First-principles data

With r2SCAN meta-GGA, we obtain for Mg2CdO3 (space group Cc) (at 300 K) a median free path (heat carriers) of 140 nm, a median speed (heat carriers) of 3.2 km/s and a median lifetime (heat carriers) of 41 ps.